[PBEsol+DMFT] LiNbO3-type MgTiO₃: largest long-lived d-shell local moment in the paramagnetic state = 0.027 μ_B, largest unscreened (instantaneous) d-shell local moment = 1.171 μ_B
[PBEsol+DMFT] CoSi2 in I4/mcm, at 4.5 GPa: largest long-lived d-shell local moment in the paramagnetic state = 0.073 μ_B, largest unscreened (instantaneous) d-shell local moment = 1.312 μ_B, quasiparticle mass enhancement = 1.147
[PBEsol+DMFT] SrTiO₃ in #148: largest long-lived d-shell local moment in the paramagnetic state = 0.000 μ_B, largest unscreened (instantaneous) d-shell local moment = 1.164 μ_B
[PBEsol+DMFT] Ni2Co3Pd in P-6m2, -0.5% biaxial strain in the (11-20) plane: largest long-lived d-shell local moment in the paramagnetic state = 1.265 μ_B, largest unscreened (instantaneous) d-shell local moment = 1.767 μ_B, quasiparticle mass enhancement = 2.851